Formula	Case	Method	Remark	net per-cycle Ni growth at 400 °C [atoms/nm²]	net per-cycle Si growth at 400 °C [atoms/nm²]
thermal ALD of NiSi on Ni/Si-terminated NiSi(111) from Ni(EtCp)2, then SiH2I2	doses: 10 Pa for 2 s then 100 Pa for 10 s, with 5 s purges	a mean-field microkinetic model on optB88-vdW//rev-vdW-DF2 (worse than guessing on published processes)	this model missed its lab check; growth from the precursor alone may be false; the model has no sink for the precursor's carbon, so any that stays limits growth; some by-products' volatility is assumed; unlimited, CVD-like growth from an endless supply of gas, off the film's composition, with solid C favoured; the amount may depend on the film's assumed reach	20	14